Calculated properties

Formula & Symmetry & System & Method & Remark & Result \\
\hline
In4Te2SeS & P3m1 & - & PBE+D3(BJ) & doubtful & density 5.392 g/cm³ \\
MoW & P4/mmm & - & r2SCAN+rVV10 & - & mean Fermi velocity 6.874 10⁵ m/s \\
ZrSi2O6 & C222 & - & PBE0 & - & calculated smallest direct gap 7.798 eV \\
2H-WSSe & - & - & PBE+D3(BJ) & - & volume 19 Å³/atom \\
TaVC$_{2}$ (tantalum vanadium carbide) & #123 & - & optB88-vdW & - & volume 10 Å³/atom \\
Li3PTe4 & I-42m & - & PET-OMAD-S (machine-learned potential) & doubtful: it relaxed to a cell whose proportions differ from the given one's by over 8% & shear modulus (Hill average) 9.08 GPa; Young's modulus (Hill average) 23.97 GPa; elastic constant C11 40.76 GPa; elastic constant C12 13.69 GPa; elastic constant C13 18.08 GPa; elastic constant C33 23.74 GPa \\
GeSi$_{4}$C$_{5}$ & #82 & uniaxially strained by -3% along [110] & PET-MAD-S 1.6+D3(BJ) (machine-learned potential) & - & volume 10 Å³/atom \\
SnSi$_{4}$ (tin silicide) & #8 & +1% (010) biaxial strain & WC & - & energy relative to the unstrained cell 2.411 meV/atom; mean in-plane stress, positive in tension 1.671 GPa \\